Calculated properties

Calculations on tetragonal ReFe4Co4Ni [P4mm, #99] with PBEsol yield a formation energy per atom of 0.03 eV atom⁻¹. With DD-RSH-CAM, we obtain for tetragonal BaCdAsF [P4/nmm, #129] (uniaxially strained by +0.75% along [001]) a calculated smallest direct gap of 1.943 eV.